Q: What does B2GP-PLYP-D3(BJ)//ωB97X-D3(BJ) give for the gas-phase dissociation AlH(NMe2) → AlH + NMe2 (remark: not checked against measurements)?
A: The energy required to break the bond at T = 0 K is 2.56 eV.

Q: What does r2SCAN-D4//ωB97X-D3(BJ) give for the gas-phase dissociation SeHEt → SeEt + H (remark: not checked against measurements)?
A: The energy required to break the bond at T = 0 K is 3.16 eV.

Q: What does r2SCAN-D4//ωB97X-D3(BJ) give for the gas-phase dissociation BMe2(OiPr) → BMe2 + OiPr (remark: not checked against measurements)?
A: The energy required to break the bond at T = 0 K is 5.54 eV.

Q: What does r2SCAN-D4//ωB97X-D3(BJ) give for the gas-phase dissociation GaH(OtBu) → Ga(OtBu) + H (remark: not checked against measurements)?
A: The energy required to break the bond at T = 0 K is 1.21 eV.

Task: estimate the B2GP-PLYP-D3(BJ)//ωB97X-D3(BJ) result for the reaction Ru(CO)$_2$(g) → Ru(CO)(g) + CO(g) (remark: not checked against measurements).
Answer: energy required to break the bond at T = 0 K 2.09 eV

Q: What does r2SCAN-D4//ωB97X-D3(BJ) give for the removal of one fluorine atom from an isolated TeOF$_4$ molecule to leave TeOF$_3$ (remark: not checked against measurements)?
A: The energy required to break the bond at T = 0 K is 3.14 eV.

Q: What does ωB97M-V//ωB97X-D3(BJ) give for the removal of one sulfur atom from an isolated CoS$_2$ molecule to leave CoS (remark: not checked against measurements; a ground state's spin is unsure)?
A: The energy required to break the bond at T = 0 K is 2.56 eV.

Task: estimate the ωB97M-V//ωB97X-D3(BJ) result for the removal of one oxygen atom from an isolated AsO$_2$ molecule to leave AsO (remark: not checked against measurements).
Answer: energy required to break the bond at T = 0 K 3.51 eV